DFT results

When interstitial O next to interstitial O in bixbyite In2O3 (Ia-3) (charge -2, C1 symmetry, local vibrational mode: the 5th highest of 5) is calculated with r2SCAN meta-GGA (remark: may lie within the host's longitudinal optical band), the share of the mode's kinetic energy (on an O 2.64 Å from the defect's O) is 0.24, the share of the mode's kinetic energy (on the defect's O nearest to In) is 0.12, the share of the mode's kinetic energy (on a nearby O) is 0.06 and the share of the mode's kinetic energy (on an O 2.63 Å from the defect's O) is 0.05.
We ran r2SCAN meta-GGA on a pair made of an In vacancy defect and a P antisite on the In site in InP (charge -1, Cs symmetry, local vibrational mode: the 3rd highest of 10 found about its light atoms) (remark: further local modes may be missing) and found that its share of the mode's kinetic energy (on the defect's P) is 0.59, its share of the mode's kinetic energy (on a P 2.28 Å from the defect's P) is 0.14, its share of the mode's kinetic energy (on a P 2.29 Å from the defect's P, the higher in share of 2 such) is 0.11, its share of the mode's kinetic energy (on a P 2.29 Å from the defect's P, the lower in share of 2 such) is 0.07 and its angle of the motion from a ⟨110⟩ direction (for the defect's P) is 23 degrees.
We ran r2SCAN meta-GGA on a pair made of interstitial N and an Al-on-Ga substitution in GaN (charge +3, C3v symmetry, local vibrational mode: the 5th highest of 6, in a phonon gap) and found that its share of the mode's kinetic energy (on a Ga 2.68 Å from the defect's Al, the 3rd highest in share of 3 such) is 0.02.
We ran r2SCAN meta-GGA on N in an interstitial position in 3C-CSi (#216) (3C polytype, charge 0, C2v symmetry, local vibrational mode: the 4th highest of 4, in a phonon gap) and found that its share of the mode's kinetic energy (on a Si 1.69 Å from the defect's N, the higher in share of 2 such) is 0.14, its share of the mode's kinetic energy (on a Si 1.69 Å from the defect's N, the lower in share of 2 such) is 0.14, its share of the mode's kinetic energy (on the defect's N) is 0.14, its share of the mode's kinetic energy (on a C 1.39 Å from the defect's N) is 0.11, its share of the mode's kinetic energy (on a nearby C, the higher in share of 2 such) is 0.08 and its share of the mode's kinetic energy (on a nearby C, the lower in share of 2 such) is 0.07.
When a pair made of H in an interstitial position and a Mg-on-Hf substitution in o-HfO2 (#29) (charge -1, C1 symmetry, local vibrational mode: the 2nd highest of 2, a bend or wag of H across its bond to O) is calculated with r2SCAN meta-GGA, the share of the mode's kinetic energy (on the defect's H) is 0.92 and the share of the mode's kinetic energy (on a nearby Mg) is 0.02.
When O on Se's site next to a vacancy of W in 2H-WSe2 (P63/mmc) (2H polytype, at the measured lattice, charge -1, Cs symmetry, local vibrational mode: the 3rd highest of 4) is calculated with r2SCAN meta-GGA (remark: the ground state's spin is unsure; may lie within the host's longitudinal optical band), the share of the mode's kinetic energy (on the defect's O) is 0.81, the share of the mode's kinetic energy (on a W 1.96 Å from the defect's O) is 0.04, the share of the mode's kinetic energy (on a W 1.95 Å from the defect's O) is 0.03 and the angle of the motion from the c axis (for the defect's O) is 55 degrees.